Simulation summary

Task: estimate the r2SCAN+rVV10 result for glassy InGeTe (atomic ratio In:Ge:Te = 11:33:56) (remark: a learned potential made the glass; this method failed its lab check; its conductivities tend to be low).
Answer: Allen-Feldman thermal conductivity at 300 K 0.152 W/m-K and thermal diffusivity at 300 K 0.121 mm²/s